Simulation summary

monoclinic HfO2 [P21/c], Nb on Hf's site next to interstitial H, charge 0; r2SCAN; Bader charge on a single Hf atom at 3.8 Å from the defect centre: 2.65 e; Bader charge on a single O atom at 4.3 Å from the defect centre: -1.35 e
dimerized Si0.5Ge0.5(100) (2×1) with one Cl adsorbed on every dimer atom, one impact of a neutral 25 eV Ar atom, normal incidence, aimed 0.1 Å from the highest Si atom, on a line passing 0.64 Å from an Cl 1.9 Å above the top and 0.10 Å from an Si at the top, slab at 0 K, depths below the host's highest atom, negative above it; r2SCAN molecular dynamics (remark: one trajectory, not a mean); distance from the projectile to the nearest atom at 1.2 fs: 3.68 Å; distance from the projectile to the nearest atom at 7.1 fs: 3.04 Å; distance from the projectile to the nearest atom at 13 fs: 2.42 Å; distance from the projectile to the nearest atom at 19.3 fs: 1.86 Å; distance from the projectile to the nearest atom at 25.6 fs: 1.67 Å; distance from the projectile to the nearest atom at 29.6 fs: 1.84 Å
β-Si3N4(10-10) (NH2: 4.5 nm⁻², NH: 4.5 nm⁻²), etch step (*N)SiF3 + HF(g) → *NH + SiF4(g) (HF breaking the last Si-N back bond; once the site has reacted with 2 HF; the site also has a dative bond to *NH2), 1.32 nm² surface cell; r2SCAN+rVV10; equilibrium length of the product's new N-H bond: 1.02 Å
surface reaction ZrCpCl3* + AlH3* → ZrCpCl2* + AlH3Cl* on the Al-terminated (110) surface of D0_23 ZrAl3; rev-vdW-DF2 (remark: this method puts whole depositions too far uphill); ΔE of reaction with adsorbates at infinite separation: -0.17 eV